Computed values

DFT (r2SCAN) run on RuAl₃ (P4₂/mnm, tetragonal), 99Ru Mössbauer spectroscopy finished: Ru isomer shift relative to Ru metal = -0.19 mm/s, signed quadrupole coupling constant (QCC) of Ru = -0.20 mm/s, EFG Vzz (Ru) = -2.60 ×10²¹ V/m², ruthenium electric field gradient (EFG) asymmetry parameter = 0.86
DFT (r2SCAN) run on V₅MoRu₂ (I4/mmm, tetragonal), 99Ru Mössbauer spectroscopy finished: Ru isomer shift relative to Ru metal = 0.18 mm/s, signed quadrupole coupling constant (QCC) of Ru = 0.47 mm/s, EFG Vzz (Ru) = 6.08 ×10²¹ V/m², ruthenium electric field gradient (EFG) asymmetry parameter = 0.02
DFT (r2SCAN) run on Na₃Ca₂RuO₆ (C2/m, monoclinic), 99Ru Mössbauer spectroscopy finished: Ru isomer shift relative to Ru metal = -0.01 mm/s, signed quadrupole coupling constant (QCC) of Ru = -0.14 mm/s, EFG Vzz (Ru) = -1.84 ×10²¹ V/m², ruthenium electric field gradient (EFG) asymmetry parameter = 0.24
DFT (r2SCAN) run on Sr3RuO6 (P21/c), 99Ru Mössbauer spectrum finished: Ru isomer shift relative to Ru metal = 0.32 mm/s, signed quadrupole coupling constant (QCC) of Ru = -0.76 mm/s, EFG Vzz (Ru) = -9.79 ×10²¹ V/m², ruthenium electric field gradient (EFG) asymmetry parameter = 0.07
DFT (r2SCAN) run on NbRu2Ir (P4/mmm), 99Ru Mössbauer spectrum finished: Ru isomer shift relative to Ru metal = -0.03 mm/s, signed quadrupole coupling constant (QCC) of Ru = -0.08 mm/s, EFG Vzz (Ru) = -1.09 ×10²¹ V/m², ruthenium electric field gradient (EFG) asymmetry parameter = 0.80
DFT (r2SCAN) run on La₄Ni₃RuSi₄ (P-4m2, tetragonal), 99Ru Mössbauer spectroscopy finished: Ru isomer shift relative to Ru metal = -0.17 mm/s, signed quadrupole coupling constant (QCC) of Ru = -0.59 mm/s, EFG Vzz (Ru) = -7.56 ×10²¹ V/m², ruthenium electric field gradient (EFG) asymmetry parameter = 0.00
DFT (r2SCAN) run on Sc3RuAl3Si2 (P-62m), 99Ru Mössbauer spectrum finished: Ru isomer shift relative to Ru metal = -0.17 mm/s, signed quadrupole coupling constant (QCC) of Ru = 0.13 mm/s, EFG Vzz (Ru) = 1.65 ×10²¹ V/m², ruthenium electric field gradient (EFG) asymmetry parameter = 0.00
DFT (r2SCAN) run on Mg3Ru2Ga3 (P-62m), 99Ru Mössbauer spectrum finished: Ru isomer shift relative to Ru metal = -0.53 mm/s, signed quadrupole coupling constant (QCC) of Ru = -0.28 mm/s, EFG Vzz (Ru) = -3.58 ×10²¹ V/m², ruthenium electric field gradient (EFG) asymmetry parameter = 0.00